Simulation summary

crystal; system; functional; remark; result
H interstitial in amorphous In-Ga-Zn-O (In:Ga:Zn = 3:2:1); EF = E_CBM, μ = ½E(H2); HISS; "a learned potential made the glass; the activation energy is too high, to judge by measurements"; sample-to-sample standard deviation of the sum of the lowest formation energy and the long-range migration barrier, charge state +1 0.13 eV
(43-74) twin in hexagonal close-packed ruthenium; -; r2SCAN meta-GGA; not checked against measurements; work of separation of the perfect crystal along the grain boundary planes 7.07 J/m2
Al(CH3) on Al-terminated RuAl(100); -; rev-vdW-DF2; -; "shortest adsorbate-surface Al-Al bond length 2.71 angstrom; shortest Al-Ru distance (adsorbate Al, surface Ru) 3.12 angstrom; shortest C-Al distance (adsorbate C, surface Al) 2.29 angstrom; internal Al-C bond length of the adsorbate 2.16 angstrom; maximum C-H bond length within the adsorbate 1.11 angstrom"
gas-phase reaction Ti(NEtMe)4 + SiH4 → TiH(NEtMe)3 + SiH3(NEtMe); -; ωB97M-V//PBE0-D3(BJ); not checked against measurements; "molar enthalpy of reaction, Δ_rH_m, at 298 K 48.9 kJ mol⁻¹; Gibbs free energy of reaction at 298 K and 1 bar 40 kJ mol⁻¹; Gibbs free energy of reaction at 500 K and 1 bar 32 kJ mol⁻¹; Gibbs free energy of reaction at 700 K and 1 bar 23 kJ mol⁻¹"
perovskite CaTiO3 with 5 Sn for Ti in 8 formula units; one quasi-random cell, stress-free, space group P1, pseudocubic axes a ≤ b ≤ c; DFT-LDA; "not checked against measurements; includes local shifts around the defects"; "average polar displacement of Ti along a 0.045 angstrom; average b-axis polar displacement of titanium atoms 0.001 angstrom; average c-axis polar displacement of titanium atoms 0.053 angstrom"
O vacancy in amorphous In–Zn–O with a cation ratio In:Zn of 1:2; structure 7, 156 atoms per cell; HSE06 (relaxed in HSE06) + transition-state theory with r2SCAN prefactors; "a learned potential made the glass; not checked against measurements"; "log10 D (cm²/s) at 100 °C, q = +2 -16.8; log10 D (cm²/s) at 200 °C, q = +2 -13.7; log10 D (cm²/s) at 300 °C, q = +2 -11.6; log10 D (cm²/s) at 400 °C, q = +2 -10.1"
a free-standing (111) film of 5 cation layers cut from polar orthorhombic (Pca21) HfO2; polar axis c, at -1.5% biaxial strain, with 1 × (OH⁻ added on the positive face and H⁺ added on the negative face) per 44 Å² cell; one-shot HSE06 on r2SCAN+rVV10 orbitals and geometries; "not checked against measurements; sensitive to the arrangement of H"; IP − IP_bare (each from the bulk valence band edge and averaged over both faces) -0.69 eV
ZnO; As at the O position (AsO), charge +1, spin 1, about C1 symmetry, nucleus: O with 4 Zn at 1.93 to 2.00 Å, 3.26 Å from the atom with the most spin, mean of 3 alike; HSE06 hybrid DFT; -; "isotropic hyperfine interaction with the oxygen-17 nucleus -9.54 MHz; anisotropic ¹⁷O hyperfine coupling constant b (A∥ = a + 2b) -4.52 MHz; ¹⁷O nuclear quadrupole coupling e²Qq/h -1.00 MHz; asymmetry of the EFG tensor 0.22; integrated spin magnetization in the atom's Voronoi volume 0.055 electrons; atomic s spin population ρs (PAW sphere) 0.003 electrons"
methyl-functionalized amorphous SiO2 (model of SiOCH) with 2.8 Si-CH3/nm² and 1.4 OH/nm²; trimethoxy(phenyl)silane adsorbed, in-plane cell area 1.45 nm²; r2SCAN+rVV10; "one patch of a glass that a learned potential made; the slab may have a lower form"; "nearest-neighbor distance from the molecule's O to surface H 1.76 angstrom; Bader charge of the adsorbate 0.05 e"
V–Cu pair (neutral atoms, isolated); lowest electronic state found, relative to the separated-atom limit; scalar-relativistic Hartree-Fock; not checked against measurements; "interaction potential at an internuclear distance of 0.2 Å 12073.2 eV; interaction potential at an internuclear distance of 0.25 Å 7317.4 eV; interaction potential at an internuclear distance of 0.3 Å 4712.4 eV; interaction potential at an internuclear distance of 0.35 Å 3207.7 eV; interaction potential at an internuclear distance of 0.4 Å 2283.3 eV; interaction potential at an internuclear distance of 0.45 Å 1617.8 eV"
hydrogenated amorphous silicon carbonitride (SiCN:H) with 39% H (modelled as Si36N22C28H54); one Ne atom; r2SCAN on r2SCAN+rVV10 geometries; "not checked against measurements; the glass is a bond-switching model"; "gas permeation barrier, taken as the maximum insertion energy along the easiest path through the glass with respect to the free gas (median of 5 supercells) 0.20 eV; migration barrier from the lowest-energy site to the highest saddle point on the most favorable path through the glass, median across 5 simulation cells 0.24 eV"
freestanding Hf0.5Zr0.5O2 membrane with (110) faces and 16 cation layers, derived from the monoclinic P21/c polymorph; Hf/Zr/Hf/Zr plane sequence, bare faces; r2SCAN+rVV10; "not checked against measurements; the k-mesh can miss a band edge"; "bulk-based electron affinity of the surface with the higher vacuum level 1.92 eV; bulk-based EA of the surface with the lower E_vac 1.75 eV"